Computed values

monoclinic Ca4MnO5 in C2/m, (31-2) face | r²SCAN | r2SCAN molecular adsorption energy of H2: -0.07 eV
cubic Co2HfGa in Fm-3m, (110) face | r²SCAN | r2SCAN molecular adsorption energy of H2: -0.23 eV
La2SnAs in Cmcm, (010) surface | r²SCAN | r2SCAN molecular adsorption energy of H2: -0.13 eV
α-La2W2O9, (100) face | r²SCAN | r2SCAN molecular adsorption energy of H2: -0.11 eV
monoclinic Zr3ON in C2/m, (131) face | r²SCAN | r2SCAN molecular adsorption energy of H2: -0.42 eV
monoclinic Ca3PdGe3 in C2/m, (20-1) face | r²SCAN | r2SCAN molecular adsorption energy of H2: -0.10 eV
tetragonal Y4AsSe3 in I4/mmm, (001) face | r²SCAN | r2SCAN molecular adsorption energy of H2: -0.14 eV
cubic Y2Co2O7 in Fd-3m, (100) face | r²SCAN | r2SCAN molecular adsorption energy of H2: -0.15 eV
rhombohedral ordered ZnSe0.75S0.25 in R3m, (11-20) face | r²SCAN | r2SCAN molecular adsorption energy of H2: -0.06 eV
Cu5O2(PO4)2 in P-1, (001) surface | r²SCAN | r2SCAN molecular adsorption energy of H2: -0.12 eV
LaYMg6 in R-3m, (01-18) surface | r²SCAN | r2SCAN molecular adsorption energy of H2: -0.25 eV
orthorhombic Y6SnS4 in Cmcm, (130) face | r²SCAN | r2SCAN molecular adsorption energy of H2: -0.20 eV
orthorhombic HfTi2N3 in Immm, (010) face | r²SCAN | r2SCAN molecular adsorption energy of H2: -0.11 eV
hexagonal CaNd5In3 in P-62m, (10-10) face | r²SCAN | r2SCAN molecular adsorption energy of H2: -0.19 eV
ZrMoN in P4/nmm, (001) surface | r²SCAN | r2SCAN molecular adsorption energy of H2: -0.17 eV
orthorhombic ZnInGeAs3 in C2221, (310) face | r²SCAN | r2SCAN molecular adsorption energy of H2: -0.05 eV
Hf2Ta2C3 in C2/m, (31-1) surface | r²SCAN | r2SCAN molecular adsorption energy of H2: -0.26 eV
tetragonal TaFe2B2 in P4/mbm, (111) face | r²SCAN | r2SCAN molecular adsorption energy of H2: -0.62 eV
orthorhombic TaNb2W2 in Cmcm, (010) face | r²SCAN | r2SCAN molecular adsorption energy of H2: -0.23 eV
rhombohedral Dy5S4 in R-3m, (10-110) face | r²SCAN | r2SCAN molecular adsorption energy of H2: -0.15 eV
HoSbTe3 in R3m, (11-20) surface | r²SCAN | r2SCAN molecular adsorption energy of H2: -0.24 eV
tetragonal Sc4ZrN5 in I4/mmm, (110) face | r²SCAN | r2SCAN molecular adsorption energy of H2: -0.13 eV
Th2Si3 in P6/mmm, (10-10) surface | r²SCAN | r2SCAN molecular adsorption energy of H2: -0.15 eV
tetragonal LiZn2AlSe4 in I-42m, (102) face | r²SCAN | r2SCAN molecular adsorption energy of H2: -0.09 eV
tetragonal Sr2CuO2Se in P4/mmm, (001) face | r²SCAN | r2SCAN molecular adsorption energy of H2: -0.10 eV
tetragonal YBi2O4Br in P4/mmm, (001) face | r²SCAN | r2SCAN molecular adsorption energy of H2: -0.09 eV
monoclinic Sr4Nb5O15 in C2/m, (40-1) face | r²SCAN | r2SCAN molecular adsorption energy of H2: -0.30 eV
orthorhombic LiCoN in Pnma, (100) face | r²SCAN | r2SCAN molecular adsorption energy of H2: -0.10 eV
Cs2Gd2Sb2Se9 in C2/m, (10-1) surface | r²SCAN | r2SCAN molecular adsorption energy of H2: -0.07 eV
orthorhombic Mg2Pd4CdTl in Pbam, (041) face | r²SCAN | r2SCAN molecular adsorption energy of H2: -0.20 eV
alpha-zinc orthovanadate, (010) face | r²SCAN | r2SCAN molecular adsorption energy of H2: -0.12 eV
cubic BaPdGe in P213, (110) face | r²SCAN | r2SCAN molecular adsorption energy of H2: -0.08 eV